DFT results

| formula | symmetry | case | method | remark | substitution energy [eV] |
|---|---|---|---|---|---|
| SnSi6Ge7 | R3, #146 | C_Ge (site 3 of 3), substituted fraction x = 1/21 | SevenNet-0 (machine-learned potential) | - | 1.74 |
| FeSi-type ruthenium monosilicide | P2_13, #198 | Ni_Ru, substituted fraction x = 1/32 | GGA-PBEsol | doubtful: it includes the strain energy of another functional's geometry | 0.37 |
| barium calcium tungsten oxide (Ba2CaWO6) | I4/m, #87 | K_Ba, substituted fraction x = 1/6 | r²SCAN | - | 4.70 |
| polar orthorhombic hafnium(IV) oxide | Pca2_1, #29 | Ti_Hf, substituted fraction x = 1/8 | GGA-PBEsol | doubtful | 1.69 |
| ordered Ta0.5Nb0.5C | P3m1, #156 | Mo_Ta, substituted fraction x = 1/9 | PW91 | doubtful: it includes the strain energy of another functional's geometry | 0.12 |
| IrCuAl4 | R-3m | Ag substituting for Ir, 1 in 4 | GGA-PBEsol | doubtful: it includes the strain energy of another functional's geometry | 1.93 |
| Pt3TiSi4 | Pm, #6 | Ga_Si (site 1 of 4), substituted fraction x = 1/16 | GGA-PBE | - | 0.04 |
| ilmenite-type manganese metastannate | - | Cr_Sn, substituted fraction x = 1/8 | r²SCAN | - | -0.98 |